Simulation summary

With r2SCAN on r2SCAN+rVV10 geometries, we obtain for one NH3 molecule in SiO2 (amorphous, ordinary density, from bond switching) (at one cell's limiting aperture, a ring window of 7 Si and 7 O atoms, centered 2.33 Å from the closest atom of the undeformed glass, nearest contact H–O 1.99 Å) (remark: not checked against measurements; the glass is a bond-switching model) a barrier to permeation (highest point of the easiest path through the glass, relative to the free gas) of 0.71 eV and a barrier to diffusion (highest point of the easiest path through the glass, relative to the lowest site) of 1.34 eV.